Relaxed structures from a DFT study of Fe on Pt's site at the coherent twin boundary on (111) in Pt (Fm-3m)

They can include metastable forms and reference structures, such as a clean host or a free molecule. Learned potentials proposed many of the starting structures, and made any amorphous part.

A guest at one site (FePt191, net moment 12.1 μB), relaxed in r2SCAN:
192
Lattice="8.3613 -4.8274 0 0 9.6548 0 0 0 36.4897" pbc="T T T"
Pt 2.787 0.028 0.011
Pt 1.418 2.4 0.011
Pt 4.157 2.4 0.011
Pt 5.574 -3.218 2.239
Pt 1.415 -0.769 2.239
Pt 4.16 -0.769 2.239
Pt 6.967 -0.804 2.239
Pt 0.041 1.61 2.239
Fe 2.787 1.609 2.237
Pt 5.533 1.61 2.239
Pt 1.414 3.987 2.239
Pt 4.161 3.987 2.239
Pt 6.968 4.023 2.239
Pt 0 6.437 2.239
Pt 2.787 6.436 2.239
Pt 6.987 -4.007 4.503
Pt 5.551 -1.6 4.503
Pt 8.34 -1.597 4.509
Pt 1.419 0.819 4.464
Pt 4.155 0.819 4.464
Pt 6.948 0.821 4.503
Pt 2.787 3.189 4.464
Pt 5.595 3.231 4.509
Pt 1.389 5.607 4.503
Pt 4.185 5.607 4.503
Pt 2.787 8.021 4.509
Pt 0.024 8.054 4.503
Pt 6.962 -2.409 6.781
Pt 0.002 0.001 6.779
Pt 2.787 -0.001 6.752
Pt 5.573 0.001 6.779
Pt 8.355 0.002 6.781
Pt 1.392 2.414 6.752
Pt 4.182 2.414 6.752
Pt 6.973 2.418 6.781
Pt 2.787 4.825 6.779
Pt 5.581 4.83 6.781
Pt 1.395 7.234 6.781
Pt 4.179 7.234 6.781
Pt 5.574 -3.218 9.083
Pt 1.39 -0.8 9.075
Pt 4.184 -0.8 9.075
Pt 6.979 -0.811 9.091
Pt 0.002 1.604 9.075
Pt 2.787 1.609 9.057
Pt 5.572 1.604 9.075
Pt 1.399 4.024 9.075
Pt 4.175 4.024 9.075
Pt 6.957 4.017 9.091
Pt 0 6.437 9.083
Pt 2.787 6.449 9.091
Pt 4.182 -2.411 11.385
Pt 6.97 -2.416 11.385
Pt -0.001 0 11.383
Pt 2.787 0.002 11.374
Pt 5.575 0 11.383
Pt 1.395 2.413 11.374
Pt 4.179 2.413 11.374
Pt 6.966 2.411 11.385
Pt 0.003 4.827 11.385
Pt 2.787 4.828 11.383
Pt 5.571 4.827 11.385
Pt 1.393 7.244 11.385
Pt 6.968 -4.023 13.655
Pt 2.787 -1.608 13.654
Pt 5.574 -1.609 13.655
Pt 1.394 0.805 13.651
Pt 4.18 0.805 13.651
Pt 6.967 0.805 13.655
Pt 0.001 3.218 13.654
Pt 2.787 3.217 13.651
Pt 5.573 3.218 13.654
Pt 1.394 5.631 13.655
Pt 4.181 5.631 13.655
Pt 0.001 8.046 13.655
Pt 5.574 -3.218 15.93
Pt 1.394 -0.804 15.929
Pt 4.18 -0.804 15.929
Pt 6.968 -0.804 15.93
Pt 0.001 1.609 15.929
Pt 2.787 1.609 15.927
Pt 5.574 1.609 15.929
Pt 1.394 4.022 15.929
Pt 4.18 4.022 15.929
Pt 6.968 4.023 15.93
Pt 0 6.437 15.93
Pt 2.787 6.436 15.93
Pt 4.181 -2.414 18.207
Pt 6.968 -2.414 18.207
Pt 0 0 18.206
Pt 2.787 0 18.206
Pt 5.574 0 18.206
Pt 1.394 2.414 18.206
Pt 4.181 2.414 18.206
Pt 6.968 2.414 18.207
Pt 0 4.827 18.207
Pt 2.787 4.827 18.206
Pt 5.574 4.827 18.207
Pt 1.393 7.241 18.207
Pt 6.968 -4.023 20.483
Pt 2.787 -1.609 20.484
Pt 5.574 -1.609 20.483
Pt 1.394 0.805 20.484
Pt 4.18 0.805 20.484
Pt 6.968 0.804 20.483
Pt 0 3.218 20.484
Pt 2.787 3.218 20.484
Pt 5.574 3.218 20.484
Pt 1.394 5.632 20.483
Pt 4.18 5.632 20.483
Pt 0 8.046 20.483
Pt 5.574 -3.218 22.758
Pt 1.394 -0.804 22.759
Pt 4.18 -0.804 22.759
Pt 6.968 -0.804 22.758
Pt 0 1.609 22.759
Pt 2.787 1.609 22.761
Pt 5.574 1.609 22.759
Pt 1.394 4.022 22.759
Pt 4.18 4.022 22.759
Pt 6.968 4.023 22.758
Pt 0 6.437 22.758
Pt 2.787 6.436 22.758
Pt 4.18 -2.414 25.029
Pt 6.968 -2.413 25.029
Pt 0.002 0.001 25.032
Pt 2.787 0.001 25.035
Pt 5.573 0.001 25.032
Pt 1.394 2.413 25.035
Pt 4.18 2.413 25.035
Pt 6.968 2.414 25.029
Pt 0 4.827 25.029
Pt 2.787 4.826 25.032
Pt 5.575 4.827 25.029
Pt 1.394 7.241 25.029
Pt 6.967 -4.023 27.331
Pt 2.787 -1.609 27.333
Pt 5.574 -1.609 27.331
Pt 1.393 0.804 27.341
Pt 4.181 0.804 27.341
Pt 6.968 0.805 27.331
Pt 0 3.218 27.333
Pt 2.787 3.219 27.341
Pt 5.574 3.218 27.333
Pt 1.393 5.632 27.331
Pt 4.181 5.632 27.331
Pt 0 8.045 27.331
Pt 4.181 -2.412 29.633
Pt 6.969 -2.415 29.633
Pt 0.001 0 29.636
Pt 2.787 0.001 29.643
Pt 5.574 0 29.636
Pt 1.395 2.413 29.643
Pt 4.18 2.413 29.643
Pt 6.967 2.413 29.633
Pt 0.002 4.827 29.633
Pt 2.787 4.827 29.636
Pt 5.573 4.827 29.633
Pt 1.393 7.243 29.633
Pt 5.574 -3.218 31.904
Pt 1.396 -0.803 31.913
Pt 4.178 -0.803 31.913
Pt 6.964 -0.802 31.898
Pt 0.003 1.61 31.913
Pt 2.787 1.609 31.93
Pt 5.571 1.61 31.913
Pt 1.394 4.02 31.913
Pt 4.18 4.02 31.913
Pt 6.972 4.025 31.898
Pt 0 6.437 31.904
Pt 2.787 6.432 31.898
Pt 2.787 -1.61 34.181
Pt 5.579 -1.611 34.18
Pt 1.393 0.804 34.21
Pt 4.181 0.804 34.21
Pt 6.972 0.801 34.18
Pt -0.001 3.219 34.181
Pt 2.787 3.219 34.21
Pt 5.575 3.219 34.181
Pt 8.356 3.216 34.18
Pt 1.394 5.637 34.18
Pt 4.18 5.637 34.18
Pt 6.963 5.629 34.18
Pt 4.185 -2.39 36.463
Pt 6.986 -2.429 36.463
Pt 5.595 -0.012 36.457
Pt 6.95 2.398 36.463
Pt 0.022 4.82 36.463
Pt 5.552 4.82 36.463
Pt 8.341 4.815 36.457
Pt 2.787 4.851 36.457
Pt 1.389 7.264 36.463

A guest at one site (FePt191, net moment 11.7 μB), relaxed in r2SCAN:
192
Lattice="8.3613 -4.8274 0 0 9.6548 0 0 0 36.4897" pbc="T T T"
Pt 5.574 -3.218 2.238
Pt 6.964 -0.802 2.234
Pt 6.972 4.025 2.234
Pt 0 6.437 2.238
Pt 2.787 6.432 2.234
Pt 1.396 -0.803 2.252
Pt 4.179 -0.803 2.252
Pt 0.003 1.61 2.252
Pt 2.787 1.609 2.273
Pt 5.572 1.61 2.252
Pt 1.394 4.02 2.252
Pt 4.18 4.02 2.252
Pt 2.787 -1.606 4.519
Pt 5.58 -1.611 4.516
Pt 6.972 0.8 4.516
Pt 0.002 3.217 4.519
Pt 5.572 3.217 4.519
Pt 8.355 3.217 4.516
Pt 1.395 5.638 4.516
Pt 4.179 5.638 4.516
Pt 6.964 5.628 4.516
Pt 1.394 0.805 4.553
Pt 4.181 0.805 4.553
Pt 2.787 3.218 4.553
Pt 4.185 -2.392 6.79
Pt 6.984 -2.429 6.79
Pt 2.787 0.027 6.846
Pt 5.597 -0.013 6.792
Pt 1.417 2.4 6.846
Pt 4.158 2.4 6.846
Pt 6.951 2.399 6.79
Pt 0.021 4.821 6.79
Pt 5.553 4.821 6.79
Pt 8.339 4.814 6.792
Pt 2.787 4.854 6.792
Pt 1.389 7.263 6.79
Pt 5.574 -3.218 9.085
Pt 1.405 -0.764 9.085
Pt 4.169 -0.764 9.085
Pt 6.98 -0.812 9.085
Pt 0.041 1.599 9.085
Fe 2.787 1.609 9.085
Pt 5.533 1.599 9.085
Pt 1.423 3.992 9.085
Pt 4.151 3.992 9.085
Pt 6.955 4.016 9.085
Pt 0 6.437 9.085
Pt 2.787 6.451 9.085
Pt 2.787 0.027 11.325
Pt 1.417 2.4 11.325
Pt 4.158 2.4 11.325
Pt 4.185 -2.392 11.38
Pt 6.984 -2.429 11.38
Pt 5.597 -0.013 11.379
Pt 6.951 2.399 11.38
Pt 0.021 4.821 11.38
Pt 5.553 4.821 11.38
Pt 8.339 4.814 11.379
Pt 2.787 4.854 11.379
Pt 1.389 7.263 11.38
Pt 1.394 0.805 13.617
Pt 4.181 0.805 13.617
Pt 2.787 3.218 13.617
Pt 2.787 -1.606 13.651
Pt 5.58 -1.611 13.655
Pt 6.972 0.8 13.655
Pt 0.002 3.217 13.651
Pt 5.572 3.217 13.651
Pt 8.355 3.217 13.655
Pt 1.395 5.638 13.655
Pt 4.179 5.638 13.655
Pt 6.964 5.628 13.655
Pt 5.574 -3.218 15.933
Pt 1.396 -0.803 15.919
Pt 4.179 -0.803 15.919
Pt 6.964 -0.802 15.937
Pt 0.003 1.61 15.919
Pt 2.787 1.609 15.898
Pt 5.572 1.61 15.919
Pt 1.394 4.02 15.919
Pt 4.18 4.02 15.919
Pt 6.972 4.025 15.937
Pt 0 6.437 15.933
Pt 2.787 6.432 15.937
Pt 4.181 -2.412 18.207
Pt 6.969 -2.415 18.207
Pt 0.001 0.001 18.202
Pt 2.787 0.002 18.192
Pt 5.573 0.001 18.202
Pt 1.395 2.413 18.192
Pt 4.179 2.413 18.192
Pt 6.967 2.413 18.207
Pt 0.001 4.827 18.207
Pt 2.787 4.826 18.202
Pt 5.573 4.827 18.207
Pt 1.393 7.243 18.207
Pt 2.787 -1.608 20.48
Pt 5.575 -1.609 20.483
Pt 1.393 0.804 20.472
Pt 4.181 0.804 20.472
Pt 6.968 0.804 20.483
Pt 0.001 3.217 20.48
Pt 2.787 3.218 20.472
Pt 5.573 3.217 20.48
Pt 8.36 3.218 20.483
Pt 1.394 5.633 20.483
Pt 4.18 5.633 20.483
Pt 6.967 5.631 20.483
Pt 2.787 1.609 22.747
Pt 5.574 -3.218 22.759
Pt 1.393 -0.803 22.754
Pt 4.181 -0.803 22.754
Pt 6.969 -0.805 22.757
Pt 0.001 1.608 22.754
Pt 5.573 1.608 22.754
Pt 1.395 4.022 22.754
Pt 4.179 4.022 22.754
Pt 6.966 4.022 22.757
Pt 0 6.437 22.759
Pt 2.787 6.438 22.757
Pt 4.181 -2.413 25.029
Pt 6.969 -2.414 25.029
Pt 0 0 25.027
Pt 2.787 0.001 25.025
Pt 5.574 0 25.027
Pt 1.394 2.413 25.025
Pt 4.18 2.413 25.025
Pt 6.967 2.413 25.029
Pt 0.001 4.827 25.029
Pt 2.787 4.827 25.027
Pt 5.573 4.827 25.029
Pt 1.393 7.242 25.029
Pt 6.968 -4.023 27.33
Pt 2.787 -1.61 27.33
Pt 5.574 -1.609 27.33
Pt 1.394 0.805 27.33
Pt 4.181 0.805 27.33
Pt 6.967 0.805 27.33
Pt 0 3.218 27.33
Pt 2.787 3.218 27.33
Pt 5.575 3.218 27.33
Pt 1.393 5.632 27.33
Pt 4.181 5.632 27.33
Pt 0 8.046 27.33
Pt 4.181 -2.413 29.632
Pt 6.969 -2.414 29.632
Pt 0 0 29.633
Pt 2.787 0.001 29.635
Pt 5.574 0 29.633
Pt 1.394 2.413 29.635
Pt 4.18 2.413 29.635
Pt 6.967 2.413 29.632
Pt 0.001 4.827 29.632
Pt 2.787 4.827 29.633
Pt 5.573 4.827 29.632
Pt 1.393 7.242 29.632
Pt 5.574 -3.218 31.901
Pt 1.393 -0.803 31.907
Pt 4.181 -0.803 31.907
Pt 6.969 -0.805 31.903
Pt 0.001 1.608 31.907
Pt 2.787 1.609 31.913
Pt 5.573 1.608 31.907
Pt 1.395 4.022 31.907
Pt 4.179 4.022 31.907
Pt 6.966 4.022 31.903
Pt 0 6.437 31.901
Pt 2.787 6.438 31.903
Pt 2.787 -1.608 34.181
Pt 5.575 -1.609 34.177
Pt 1.393 0.804 34.189
Pt 4.181 0.804 34.189
Pt 6.968 0.804 34.177
Pt 0.001 3.217 34.181
Pt 2.787 3.218 34.189
Pt 5.573 3.217 34.181
Pt 8.36 3.218 34.177
Pt 1.394 5.633 34.177
Pt 4.18 5.633 34.177
Pt 6.967 5.631 34.177
Pt 4.181 -2.412 36.454
Pt 6.969 -2.415 36.454
Pt 0.001 0.001 36.459
Pt 2.787 0.002 36.468
Pt 5.573 0.001 36.459
Pt 1.395 2.413 36.468
Pt 4.179 2.413 36.468
Pt 6.967 2.413 36.454
Pt 0.001 4.827 36.454
Pt 2.787 4.826 36.459
Pt 5.573 4.827 36.454
Pt 1.393 7.243 36.454

A guest at one site (FePt191, net moment 12 μB), relaxed in r2SCAN:
192
Lattice="8.3613 -4.8274 0 0 9.6548 0 0 0 36.4897" pbc="T T T"
Pt 5.574 -3.218 2.245
Pt 4.185 -0.808 2.243
Pt 6.969 -0.799 2.243
Pt 2.787 1.609 2.245
Pt 5.569 1.607 2.243
Pt 1.393 4.028 2.243
Pt 4.176 4.019 2.243
Pt 0 6.437 2.245
Pt 2.792 6.435 2.243
Pt 1.394 -0.805 2.275
Pt 0 1.61 2.275
Pt 6.967 4.023 2.275
Pt 2.808 -1.621 4.519
Pt 5.599 -1.619 4.522
Pt 4.16 0.788 4.522
Pt 6.964 0.831 4.522
Pt 0 3.243 4.519
Pt 2.762 3.209 4.522
Pt 5.553 3.206 4.519
Pt 4.201 5.615 4.522
Pt 1.398 5.658 4.522
Pt 6.995 -4.038 4.568
Pt 1.367 0.789 4.568
Pt 0 8.077 4.568
Pt 4.186 -2.417 6.78
Pt 6.991 -2.449 6.787
Fe 0 0 6.814
Pt 2.745 -0.003 6.787
Pt 5.574 0 6.775
Pt 1.37 2.378 6.787
Pt 4.175 2.41 6.78
Pt 6.986 2.452 6.787
Pt 0 4.834 6.78
Pt 2.787 4.827 6.775
Pt 5.617 4.824 6.787
Pt 1.375 7.279 6.787
Pt 1.384 -0.799 9.046
Pt 0 1.598 9.046
Pt 6.977 4.028 9.046
Pt 5.557 -3.209 9.082
Pt 4.17 -0.792 9.069
Pt 6.962 -0.82 9.069
Pt 2.804 1.619 9.082
Pt 5.591 1.612 9.069
Pt 1.399 4.007 9.069
Pt 4.191 4.036 9.069
Pt 0 6.417 9.082
Pt 2.771 6.439 9.069
Pt 4.175 -2.411 11.375
Pt 6.967 -2.418 11.376
Pt 0 0 11.363
Pt 2.784 0.003 11.376
Pt 5.574 0 11.375
Pt 1.394 2.409 11.376
Pt 4.186 2.417 11.375
Pt 6.972 2.415 11.376
Pt 0 4.821 11.375
Pt 2.787 4.827 11.375
Pt 5.578 4.83 11.376
Pt 1.389 7.243 11.376
Pt 6.967 -4.023 13.646
Pt 2.786 -1.609 13.647
Pt 1.394 0.805 13.646
Pt 0 3.217 13.647
Pt 5.575 3.219 13.647
Pt 0 8.045 13.646
Pt 5.572 -1.608 13.653
Pt 4.183 0.806 13.653
Pt 6.968 0.802 13.653
Pt 2.79 3.219 13.653
Pt 1.393 5.629 13.653
Pt 4.179 5.634 13.653
Pt 5.574 -3.218 15.927
Pt 1.393 -0.804 15.922
Pt 4.18 -0.804 15.927
Pt 6.968 -0.805 15.927
Pt 0 1.609 15.922
Pt 2.787 1.609 15.927
Pt 5.575 1.61 15.927
Pt 1.393 4.022 15.927
Pt 4.182 4.023 15.927
Pt 6.968 4.023 15.922
Pt 0 6.436 15.927
Pt 2.786 6.437 15.927
Pt 4.181 -2.414 18.205
Pt 6.968 -2.414 18.202
Pt 0 0 18.201
Pt 2.787 0 18.202
Pt 5.574 0 18.205
Pt 1.393 2.414 18.202
Pt 4.18 2.413 18.205
Pt 6.968 2.414 18.202
Pt 0 4.828 18.205
Pt 2.787 4.827 18.205
Pt 5.574 4.827 18.202
Pt 1.394 7.242 18.202
Pt 6.968 -4.023 20.479
Pt 2.787 -1.609 20.48
Pt 5.575 -1.609 20.481
Pt 1.393 0.804 20.479
Pt 4.18 0.804 20.481
Pt 6.968 0.805 20.481
Pt 0 3.218 20.48
Pt 2.787 3.218 20.481
Pt 5.574 3.218 20.48
Pt 1.394 5.632 20.481
Pt 4.181 5.632 20.481
Pt 0 8.046 20.479
Pt 5.575 -3.218 22.756
Pt 1.393 -0.804 22.756
Pt 4.18 -0.805 22.756
Pt 6.968 -0.805 22.756
Pt 0 1.609 22.756
Pt 2.787 1.609 22.756
Pt 5.574 1.609 22.756
Pt 1.393 4.023 22.756
Pt 4.181 4.023 22.756
Pt 6.968 4.023 22.756
Pt 0 6.437 22.756
Pt 2.787 6.437 22.756
Pt 4.181 -2.414 25.028
Pt 6.968 -2.414 25.029
Pt 0 0 25.03
Pt 2.786 0 25.029
Pt 5.574 0 25.028
Pt 1.393 2.413 25.029
Pt 4.181 2.414 25.028
Pt 6.968 2.414 25.029
Pt 0 4.827 25.028
Pt 2.787 4.827 25.028
Pt 5.575 4.827 25.029
Pt 1.393 7.242 25.029
Pt 6.968 -4.023 27.334
Pt 2.787 -1.609 27.332
Pt 5.574 -1.609 27.33
Pt 1.394 0.805 27.334
Pt 4.181 0.804 27.33
Pt 6.968 0.805 27.33
Pt 0 3.218 27.332
Pt 2.787 3.218 27.33
Pt 5.574 3.218 27.332
Pt 1.394 5.632 27.33
Pt 4.181 5.632 27.33
Pt 0 8.045 27.334
Pt 4.182 -2.415 29.632
Pt 6.969 -2.414 29.635
Pt 0 0 29.64
Pt 2.786 -0.001 29.635
Pt 5.574 0 29.63
Pt 1.392 2.413 29.635
Pt 4.179 2.413 29.632
Pt 6.967 2.415 29.635
Pt 0 4.829 29.632
Pt 2.787 4.827 29.63
Pt 5.575 4.827 29.635
Pt 1.394 7.242 29.635
Pt 5.575 -3.219 31.906
Pt 1.394 -0.805 31.913
Pt 4.181 -0.805 31.903
Pt 6.968 -0.804 31.903
Pt 0 1.61 31.913
Pt 2.786 1.609 31.906
Pt 5.573 1.609 31.903
Pt 1.393 4.023 31.903
Pt 4.18 4.022 31.903
Pt 6.967 4.023 31.913
Pt 0 6.438 31.906
Pt 2.788 6.436 31.903
Pt 6.969 -4.024 34.19
Pt 2.787 -1.609 34.183
Pt 5.576 -1.609 34.178
Pt 1.392 0.804 34.19
Pt 4.18 0.803 34.178
Pt 6.967 0.806 34.178
Pt 0 3.218 34.183
Pt 2.785 3.218 34.178
Pt 5.574 3.218 34.183
Pt 1.394 5.633 34.178
Pt 4.182 5.631 34.178
Pt 0 8.047 34.19
Pt 4.177 -2.411 36.449
Pt 4.185 2.416 36.449
Pt 0 4.823 36.449
Pt 6.968 -2.417 36.464
Pt 0 0 36.483
Pt 2.784 0.001 36.464
Pt 5.574 0 36.454
Pt 1.393 2.411 36.464
Pt 6.97 2.416 36.464
Pt 2.787 4.827 36.454
Pt 5.577 4.829 36.464
Pt 1.391 7.243 36.464

A guest at one site (FePt191, net moment 12.2 μB), relaxed in r2SCAN:
192
Lattice="8.3613 -4.8274 0 0 9.6548 0 0 0 36.4897" pbc="T T T"
Pt 4.201 -0.816 2.244
Pt 6.99 -0.813 2.249
Pt 5.556 1.594 2.249
Pt 8.357 1.632 2.249
Pt 1.394 4.046 2.244
Pt 4.159 4.015 2.249
Pt 6.947 4.011 2.244
Pt 5.592 6.422 2.249
Pt 2.791 6.46 2.249
Pt 1.394 -0.776 2.287
Pt 0.024 1.595 2.287
Pt 2.763 1.595 2.287
Pt 7.01 -4.023 4.514
Pt 2.766 -1.573 4.514
Pt 5.574 -1.609 4.514
Fe 1.394 0.805 4.519
Pt 4.139 0.804 4.514
Pt 6.968 0.805 4.514
Pt 0.021 3.182 4.514
Pt 2.766 3.182 4.514
Pt 5.574 3.218 4.514
Pt 1.394 5.632 4.514
Pt 4.181 5.632 4.514
Pt 0.021 8.082 4.514
Pt 0.025 0.014 6.738
Pt 2.763 0.014 6.738
Pt 1.394 2.385 6.738
Pt 6.948 -2.402 6.78
Pt 5.557 0.015 6.774
Pt 8.357 -0.023 6.774
Pt 4.201 2.425 6.78
Pt 6.99 2.421 6.774
Pt 2.791 4.805 6.774
Pt 5.592 4.842 6.774
Pt 1.394 7.218 6.78
Pt 4.159 7.249 6.774
Pt 1.394 -0.802 9.052
Pt 4.196 -0.813 9.082
Pt 6.974 -0.804 9.082
Pt 0.002 1.608 9.052
Pt 2.785 1.608 9.052
Pt 5.571 1.604 9.082
Pt 8.358 1.614 9.082
Pt 1.394 4.041 9.082
Pt 4.175 4.023 9.082
Pt 6.952 4.014 9.082
Pt 2.79 6.442 9.082
Pt 5.577 6.431 9.082
Pt 4.183 -2.415 11.387
Pt 6.973 -2.417 11.377
Pt 0.001 0 11.366
Pt 2.786 0 11.366
Pt 5.576 -0.002 11.387
Pt 1.394 2.413 11.366
Pt 4.175 2.411 11.377
Pt 6.965 2.413 11.387
Pt 0 4.83 11.387
Pt 2.787 4.83 11.387
Pt 5.572 4.826 11.387
Pt 1.394 7.247 11.377
Pt 1.394 0.805 13.641
Pt 6.969 -4.024 13.65
Pt 2.787 -1.607 13.65
Pt 5.576 -1.61 13.657
Pt 4.179 0.804 13.65
Pt 6.968 0.805 13.658
Pt 0.002 3.217 13.65
Pt 2.785 3.217 13.65
Pt 5.572 3.217 13.657
Pt 1.394 5.635 13.657
Pt 4.181 5.632 13.658
Pt 0 8.048 13.65
Pt 5.575 -3.218 15.93
Pt 1.394 -0.804 15.924
Pt 4.18 -0.804 15.928
Pt 6.968 -0.805 15.93
Pt 0.001 1.609 15.924
Pt 2.786 1.609 15.924
Pt 5.574 1.609 15.93
Pt 1.394 4.022 15.928
Pt 4.18 4.022 15.93
Pt 6.969 4.023 15.928
Pt 0 6.437 15.93
Pt 2.787 6.437 15.93
Pt 4.181 -2.414 18.206
Pt 6.968 -2.414 18.205
Pt 0 0 18.203
Pt 2.787 0 18.203
Pt 5.574 0 18.206
Pt 1.394 2.413 18.203
Pt 4.18 2.413 18.205
Pt 6.968 2.414 18.206
Pt 0 4.827 18.206
Pt 2.787 4.827 18.206
Pt 5.574 4.827 18.206
Pt 1.394 7.242 18.205
Pt 6.968 -4.023 20.482
Pt 2.787 -1.609 20.482
Pt 5.575 -1.609 20.482
Pt 1.394 0.805 20.481
Pt 4.18 0.804 20.482
Pt 6.968 0.805 20.483
Pt 0 3.218 20.482
Pt 2.787 3.218 20.482
Pt 5.574 3.218 20.482
Pt 1.394 5.632 20.482
Pt 4.181 5.632 20.483
Pt 0 8.046 20.482
Pt 5.575 -3.218 22.757
Pt 1.394 -0.804 22.758
Pt 4.181 -0.805 22.758
Pt 6.968 -0.805 22.757
Pt 0 1.609 22.758
Pt 2.787 1.609 22.758
Pt 5.574 1.609 22.757
Pt 1.394 4.023 22.758
Pt 4.18 4.023 22.757
Pt 6.968 4.023 22.758
Pt 0 6.437 22.757
Pt 2.787 6.437 22.757
Pt 4.18 -2.413 25.029
Pt 6.968 -2.414 25.03
Pt 0.001 0 25.032
Pt 2.786 0 25.032
Pt 5.574 0 25.029
Pt 1.394 2.413 25.032
Pt 4.18 2.413 25.03
Pt 6.968 2.414 25.029
Pt 0 4.827 25.029
Pt 2.787 4.827 25.029
Pt 5.575 4.827 25.029
Pt 1.394 7.242 25.03
Pt 6.968 -4.023 27.334
Pt 2.787 -1.609 27.334
Pt 5.575 -1.61 27.331
Pt 1.394 0.805 27.338
Pt 4.18 0.804 27.334
Pt 6.968 0.805 27.329
Pt 0.001 3.218 27.334
Pt 2.787 3.218 27.334
Pt 5.573 3.218 27.331
Pt 1.394 5.633 27.331
Pt 4.181 5.632 27.329
Pt 0 8.046 27.334
Pt 4.181 -2.414 29.632
Pt 6.969 -2.414 29.635
Pt 0 0 29.641
Pt 2.787 0 29.641
Pt 5.575 -0.001 29.632
Pt 1.394 2.414 29.641
Pt 4.18 2.413 29.635
Pt 6.967 2.414 29.632
Pt 0 4.828 29.632
Pt 2.787 4.828 29.632
Pt 5.574 4.827 29.632
Pt 1.394 7.242 29.635
Pt 5.575 -3.219 31.904
Pt 1.394 -0.803 31.914
Pt 4.18 -0.804 31.907
Pt 6.969 -0.805 31.904
Pt 0.001 1.608 31.914
Pt 2.786 1.608 31.914
Pt 5.573 1.608 31.904
Pt 1.394 4.022 31.907
Pt 4.179 4.023 31.904
Pt 6.968 4.023 31.907
Pt 0 6.438 31.904
Pt 2.788 6.438 31.904
Pt 6.97 -4.022 34.187
Pt 2.785 -1.607 34.187
Pt 5.57 -1.607 34.173
Pt 1.394 0.805 34.204
Pt 4.178 0.806 34.187
Pt 6.968 0.805 34.178
Pt 0 3.216 34.187
Pt 2.787 3.216 34.187
Pt 5.578 3.221 34.173
Pt 1.394 5.627 34.173
Pt 4.181 5.632 34.178
Pt 0.002 8.047 34.187
Pt 4.185 -2.416 36.456
Pt 6.967 -2.413 36.457
Pt -0.001 0 36.485
Pt 2.788 0 36.485
Pt 5.578 -0.003 36.456
Pt 1.394 2.414 36.485
Pt 4.182 2.414 36.457
Pt 6.963 2.412 36.456
Pt 0.001 4.833 36.456
Pt 2.786 4.833 36.456
Pt 5.57 4.824 36.456
Pt 1.394 7.24 36.457
